Calculated properties

At the DFT-r2SCAN level, KLu2CuS4 [Cmcm, orthorhombic] shows an energy separation between the two highest valence bands of 0.12 eV.
According to r2SCAN+rVV10, Sb2OF8 [P2/c, monoclinic] has an energy separation between the two highest valence bands of 0.00 eV.
At the DFT-r2SCAN level, TlCdZrF7 [Cmcm] shows an energy separation between the two highest valence bands of 0.00 eV.
At the r2SCAN+rVV10 level, Ca2MgSb2 [P21/c, monoclinic] shows an energy separation between the two highest valence bands of 0.13 eV.
At the r2SCAN+rVV10 level, CoTaTe2 [P3m1, trigonal] shows an energy separation between the two highest valence bands of 0.08 eV.
At the r2SCAN+rVV10 level, (C6H8N4)Cl2 [C2/m, monoclinic] shows an energy separation between the two highest valence bands of 0.28 eV.
According to r2SCAN+rVV10, C8H18N4O3 [C2/c, monoclinic] has an energy separation between the two highest valence bands of 0.00 eV.
At the DFT-r2SCAN level, indium(I) tetrafluoroborate [Pmn21, orthorhombic] shows an energy separation between the two highest valence bands of 0.00 eV.
According to r2SCAN+rVV10, C13H12Cl2O6Zn [P-1] has an energy separation between the two highest valence bands of 0.01 eV.
At the DFT-r2SCAN level, Li2Ga3SbO8 [R-3m, rhombohedral] shows an energy separation between the two highest valence bands of 0.00 eV.
At the DFT-r2SCAN level, AgRhS2 [P21/m, monoclinic] shows an energy separation between the two highest valence bands of 0.02 eV.
At the DFT-r2SCAN level, AcHCl2 [P21/m, monoclinic] shows an energy separation between the two highest valence bands of 0.30 eV.